DFT results

* amorphous In-Ga-Zn-O (In:Ga:Zn = 2:1:3), 13 O atoms (those within 4 Å of the defect) at an O vacancy holding one H (charge -1; as H on metal; the missing O was bonded to 2 In and 2 Zn; nearest metals Zn at 1.9 Å, In at 1.9 Å, Zn at 2.3 Å, In at 2.6 Å and Zn at 3.7 Å): r²SCAN (remark: not checked against measurements; a learned potential made the glass; it may ionize in a larger cell; metals trap two of the electrons, and in HSE06 such forms are almost never as stable as charge +1; without the cell's charged background, about 0.2 eV higher per unit of positive charge) mean initial-state ΔEB(O 1s) relative to the same atoms with no defect -0.10 eV
* Tl-doped Si (Fd-3m, 3.12 at.% substitutional Tl, 1.5×10²¹ cm⁻³), periodically repeated neutral dopants, lattice constants fixed at the undoped r2SCAN values, no SOC: LAK on r²SCAN geometries (remark: the same calculation in HSE06 missed its lab check) computed Eg(charged) − Eg(neutral) for the undoped host with as many holes in jellium 0.032 eV, m*h,opt of the undoped host at matched carrier density with jellium compensation 0.411 mₑ, unscreened free-carrier plasma energy of the dopant-free host under p-type jellium doping to the same carrier concentration 2.28 eV